Computed values

Task: estimate the PBE0@PBE result for the (001) surface of Ba2HfO4 (I4/mmm) (20.0 Å film).
Answer: ionization potential 5.32 eV

Task: estimate the PBEsol+DMFT result for a (010)-oriented surface of RbNbS₃ (Cmc2₁) (6.1 Å film).
Answer: highest long-lived on-site d-electron moment in the paramagnetic (PM) phase 0.000 Bohr magnetons and max. instantaneous d moment 1.639 Bohr magnetons

Q: What does DFT-HSE06 give for the (010) surface of MgCdS2 (Pna21) (8.1 Å film)?
A: The average nearest-neighbor distance ⟨dNN⟩ is 2.415 Å, the z_max − z_min of the slab's atomic positions is 6.482 Å and the separation of the closest pair of atoms is 2.358 Å.

Q: What does DFT-r2SCAN give for cesium at the potassium position (CsK) in cubic K₂MnF₆ (1 in 8)?
A: The calculated maximum gap around the Fermi energy is 3.687 eV and the calculated ε(lowest unoccupied) − ε(highest occupied) is 3.687 eV.